Simulation summary

When Sn2HfSiO8 (C2) is calculated with vdW-DF, the mixing energy relative to HfSi3O8 and HfSn3O8 in the C2 structure is 11.94 meV/atom.